Compound & Symmetry & Functional & Remark & E_form [eV per atom] \\
\hline
orthorhombic Cd2ZnS2Te & Imm2 & PET-MAD-S 1.6+D3(BJ) (machine-learned potential) & - & -0.7 \\
tetragonal Hf5TaFe4 & P4/mmm & HSE06 & doubtful: it includes the strain energy of another functional's geometry & 0.1 \\